Calculated properties

## Zr₄AuGe (zirconium gold germanide) [P4/mcc, No. 124], (101) surface plane, 8.4 Å slab
DFT (LDA) results
remark: doubtful: it includes the strain energy of another functional's geometry
surface energy per unit area: 1.9 J/m²